DFT results

r2SCAN+rVV10 run on Zn5Te4Se (space group P3m1), P in an interstitial position finished: binding energy of an extra phosphorus atom to the host lattice = -2.38 eV, relaxation volume of one P interstitial = 23.0 Å3, change in total magnetization of the cell upon insertion of one P atom = 1 Bohr magnetons